First-principles data

Within vdW-DF2, W4Ru6NiPt (P1) (remark: doubtful: it includes the strain energy of another functional's geometry) is found to have a ΔH_mix relative to W₂Ru₃Ni (Cm) and W₂Ru₃Pt (Cm) of -1.483 meV atom⁻¹.